Simulation summary

Compound, Symmetry, Case, Theory, Remark, E_form [eV per atom], experiment
KRuO3, "Pm-3m, no. 221", -, HSE, -, -0.96, -
PuSi2 (plutonium disilicide), "Cmmm, no. 65", -, GGA-PBEsol, -, -0.68, -
MgRu2CoC, "P4/mmm, no. 123", -, r²SCAN, -, 0.05, -
SrEu4Mg, P4/mmm, -, HSE, -, -0.03, -
RbTlAu2I4, I222, -, GGA-PBEsol, -, -0.67, -
Zr6FeAl2, "P-62m, no. 189", -, GGA-PBEsol, -, -0.33, -
MnAuNiAl, "Pmmm, no. 47", -, PET-OMat-S (machine-learned potential), not the ground state, -0.28, -
Mg2Cd3S3Se2, "Imm2, no. 44", -, GGA-PBEsol, -, -0.89, -
MgSnZn4O6, P3, -, GGA-PBEsol, -, -1.61, -
WReSeS3, -, 2D slab, GGA-PBEsol, -, -0.57, -
Cr2Ir3Zn, "P4/mmm, no. 123", -, MACE-MPA-0 (machine-learned potential), -, -0.21, -
In4Ga3As6Sb, R3m, -, SevenNet-l3i5 (machine-learned potential), -, -0.24, -
Ti3MoGe2, "P-3m1, no. 164", -, revTPSS, doubtful: it includes the strain energy of another functional's geometry, -0.61, -
CoNi2Pt3Al6, "Pm, no. 6", -, GGA-PBEsol, -, -0.79, -
Hf3ZrO8, P-4m2, -, r²SCAN, -, -3.85, -
Cs2HgSe2, C2/m, -, GGA-PBEsol, -, -0.85, -
Ag2SiSeTe2, "Cmc21, no. 36", -, TPSS, doubtful: it includes the strain energy of another functional's geometry, -0.05, -
NiGe (nickel germanide), "P63/mmc, no. 194", -, LDA, doubtful: it includes the strain energy of another functional's geometry, -0.35, -
Ti5Mo4Ir, "P4/mmm, no. 123", -, r2SCAN+rVV10, -, -0.25, -
HfNbCSb, "P-3m1, no. 164", -, r²SCAN, -, -0.71, -
ZnGa4As4S, "R3m, no. 160", -, PET-OMAD-S (machine-learned potential), -, -0.39, -
ErScP2O8, "I-4m2, no. 119", -, SevenNet-0 (machine-learned potential), -, -3.01, -
BaGa2In2O7, R32, -, SevenNet-l3i5 (machine-learned potential), -, -1.68, -
AgZnInTe3, "Cm, no. 8", -, r²SCAN, -, -0.43, -
VWHf2C4, R-3m, -, RPA@r2SCAN, -, -0.61, -
Nb5Mo3, "P4/mmm, no. 123", -, PET-OMat-S (machine-learned potential), -, -0.08, -
AgSbSe2 (silver antimony selenide), "R-3m, no. 166", -, HSE, doubtful: it includes the strain energy of another functional's geometry, -0.19, "AgSbSe2 (Fm-3m): formation enthalpy = -91 kJ/mol (298 K, EMF)"
PbSnMgSe3, "P21/m, no. 11", -, r²SCAN, -, -0.77, -
BaIn4Bi2, "C2/m, no. 12", -, HSE, doubtful: it includes the strain energy of another functional's geometry, -0.27, -
Hf5Fe4Cu, P4/mmm, -, GGA-PBEsol, -, -0.30, -
MoPtAl, "Cmmm, no. 65", -, SevenNet-l3i5 (machine-learned potential), doubtful: it relaxed to a cell whose proportions differ from the given one's by over 8%, -0.39, -
ordered Sn1.5Si1.5C4, "R3m, no. 160", -, MACE-MPA-0 (machine-learned potential), -, 0.65, -